r²SCAN with spin–orbit coupling predicts that Zn₂InGaO₅ [P6₃/mmc] has an intrinsic Seebeck coefficient at 900 K with DOS scattering of -961 uV/K.